[r2SCAN+rVV10] rhombohedral NbSrO₃ (R-3m): DOS within ~0.4 eV of E_F = 0.237 states/eV per atom
[PET-OMat-S+D3(BJ) (machine-learned potential)] monoclinic Mo₃WS₅Se₃ (Cm), Cr(Mo) defect (site 1 of 3), 1 in 6: ΔE_sub = 0.66 eV
[r2SCAN] LiBi (P4/mmm), Zn substituting for Li, 25% Zn (remark: doubtful): lattice constant c = 4.152 Å, relative variation of the volume per atom = 0.242 %
[LDA] trigonal Mo₂W₂S₃Se₅ (P3m1), Cr(Mo) defect (site 1 of 2), 1 in 6 (remark: doubtful: it includes the strain energy of another functional's geometry): ΔE_sub = 0.83 eV